formula; case; method; remark; Gibbs free energy change on adsorption (harmonic) at 200 °C and 10 Pa [eV]; Gibbs free energy change on adsorption (harmonic) at 300 °C and 10 Pa [eV]; Gibbs free energy change on adsorption (harmonic) at 400 °C and 10 Pa [eV]
Ru(dmbd)(CO)3 adsorbed on Ru(10-15); dmbd: 2,3-dimethylbutadiene; rev-vdW-DF2; this method missed its lab check on binding energies; -2.49; -2.14; -1.79
MoOI4/Mo5Si3(110) (Si-terminated); -; optB88-vdW//rev-vdW-DF2; "the same calculation in rev-vdW-DF2 missed its lab check on binding energies; some starts fell apart, so it may be short-lived"; -2.86; -2.55; -2.25
SiCl2F2 adsorbed on the Si-terminated C54 TiSi2(111) surface; -; rev-vdW-DF2; this method missed its lab check on binding energies; 0.89; 1.12; 1.36
CpH adsorbed on N-terminated ε-TaN(10-11); -; r²SCAN+rVV10//rev-vdW-DF2; the same calculation in rev-vdW-DF2 missed its lab check on binding energies; -1.68; -1.39; -1.10
cyclo-CH(CH2CH3)CH2CH2CH2CH2 adsorbed on the Al/Ni-terminated NiAl(110) surface; -; optB88-vdW//rev-vdW-DF2; the same calculation in rev-vdW-DF2 missed its lab check on binding energies; 0.55; 0.79; 1.04
BHF2 adsorbed on the Mo(321) surface; -; rev-vdW-DF2; this method missed its lab check on binding energies; 0.01; 0.26; 0.51
SiCl4 adsorbed on the Rh(211) surface; -; r²SCAN+rVV10//rev-vdW-DF2; "the same calculation in rev-vdW-DF2 missed its lab check on binding energies; the slab's lower magnetic state isn't used"; 0.11; 0.34; 0.57
Hhfac adsorbed on Al-terminated θ-CuAl2(001); Hhfac: hexafluoroacetylacetone (enol); r²SCAN+rVV10//rev-vdW-DF2; the same calculation in rev-vdW-DF2 missed its lab check on binding energies; -1.78; -1.47; -1.16
AlH3(N(CH3)3) adsorbate on the Al/Rh-terminated (110) surface of RhAl; -; rev-vdW-DF2; this method missed its lab check on binding energies; -1.87; -1.61; -1.35
O2 adsorbed on the W(110) surface; -; rev-vdW-DF2; "this method missed its lab check on binding energies; some starts fell apart, so it may be short-lived"; -0.47; -0.24; -0.02
SiH3N(CH3)2 on Si-terminated hexagonal MoSi2(10-11); -; optB88-vdW//rev-vdW-DF2; the same calculation in rev-vdW-DF2 missed its lab check on binding energies; 0.58; 0.84; 1.10
CH3C(CH3)O on the γ-TiAl(110) surface terminated by Al; -; r²SCAN+rVV10//rev-vdW-DF2; "the same calculation in rev-vdW-DF2 missed its lab check on binding energies; the slab's lower magnetic state isn't used"; -0.18; 0.11; 0.40
Zn(C2H5)(hfac) adsorbed on the Ir(111) surface; hfac: hexafluoroacetylacetonate; r²SCAN+rVV10//rev-vdW-DF2; "the same calculation in rev-vdW-DF2 missed its lab check on binding energies; some starts fell apart, so it may be short-lived"; -1.87; -1.53; -1.19
CH3CHNCH3 adsorbed on Si-terminated IrSi(011) (axes b < a < c); -; r²SCAN+rVV10//rev-vdW-DF2; the same calculation in rev-vdW-DF2 missed its lab check on binding energies; -0.64; -0.38; -0.13
adsorbed SiCl2 on Ni–Si-terminated NiSi(010) (lattice constants ordered b < a < c); -; RPBE//rev-vdW-DF2; the same calculation in rev-vdW-DF2 missed its lab check on binding energies; -0.57; -0.31; -0.04
Al(C2H5)2(acac) adsorbed on Al-terminated RuAl(100); acac: acetylacetonate; r²SCAN+rVV10//rev-vdW-DF2; the same calculation in rev-vdW-DF2 missed its lab check on binding energies; -1.11; -0.77; -0.43
CH2CCHC(CH2)OH surface species on ScSi(010) with Sc and Si in the topmost layer (axis lengths c < a < b); -; RPBE//rev-vdW-DF2; the same calculation in rev-vdW-DF2 missed its lab check on binding energies; -0.31; -0.01; 0.28
Ni(tmeda)Cl2 adsorbed on Ni-terminated δ-Ni2Si(100) (axes b < a < c); tmeda: tetramethylethylenediamine; RPBE//rev-vdW-DF2; "the same calculation in rev-vdW-DF2 missed its lab check on binding energies; may be bound too weakly, as this method favours another spin"; 0.51; 0.79; 1.06
AlCl3 adsorbed on Al-terminated Al3Ta(110); -; r²SCAN+rVV10//rev-vdW-DF2; the same calculation in rev-vdW-DF2 missed its lab check on binding energies; -1.17; -0.92; -0.67
TiF4 on the N/Ti-terminated (100) surface of TiN; -; r²SCAN+rVV10//rev-vdW-DF2; the same calculation in rev-vdW-DF2 missed its lab check on binding energies; -2.29; -2.02; -1.74
CoCl2 on the Co/Si-terminated (100) surface of CoSi; -; RPBE//rev-vdW-DF2; the same calculation in rev-vdW-DF2 missed its lab check on binding energies; -1.21; -0.93; -0.66
CH3NCH2/t-WSi2(112) (Si-terminated); -; r²SCAN+rVV10//rev-vdW-DF2; "the same calculation in rev-vdW-DF2 missed its lab check on binding energies; the surface itself rearranges"; -0.50; -0.23; 0.04
RuF5 adsorbed on Ru/Si-terminated CsCl-type RuSi(110); -; rev-vdW-DF2; "this method missed its lab check on binding energies; some starts fell apart, so it may be short-lived"; -2.93; -2.69; -2.45
cyclo-C(CH2CH3)CH2CH2CH2CH adsorbed on the Al/Ir-terminated IrAl(110) surface; -; rev-vdW-DF2; this method missed its lab check on binding energies; 0.15; 0.44; 0.72